Calculated properties

## Sc2NbVO7 (Cm)
HISS results
remark: doubtful: the cell and its end members may not have kept one structure
mixing enthalpy with respect to C2/m Sc2V2O7 and C2/m Sc2Nb2O7: -173.0 meV per atom